Simulation summary

| crystal | system | theory | remark | ¹⁷O quadrupole coupling constant (C_Q) [MHz] |
|---|---|---|---|---|
| low-density a-InGaZnO₄ model with ρ = 5.24 g·cm⁻³ | O atom (bonded to 2 In and 2 Zn; 2.77 Å from the defect) at an O vacancy holding two H (charge 0; as two H on metals; the missing O was bonded to 2 In and 2 Zn; nearest metals Zn at 2.1 Å, In at 2.2 Å, Zn at 2.6 Å, In at 3.2 Å and Ga at 3.4 Å) | LAK on r2SCAN geometries | such values missed their lab check; a learned potential made the glass; includes a lasting rearrangement of the glass | 2.32 |